1. SrMg₂N₂ (P3̄m1): PBE+D3(BJ) (remark: doubtful: it includes the strain energy of another functional's geometry) heat of formation -1.0 eV per atom
2. RuFe₂Ni (P4/mmm): PET-OMat-S (machine-learned potential) heat of formation 0.1 eV per atom
3. V₃B₄ (Immm): PBE (remark: doubtful: it includes the strain energy of another functional's geometry) heat of formation -0.8 eV per atom; vs observed: formation enthalpy -486.6 kJ/mol (298 K)
4. Ti₂Co₃Ga (P6₃/mmc): LDA (remark: doubtful: it includes the strain energy of another functional's geometry) heat of formation -0.4 eV per atom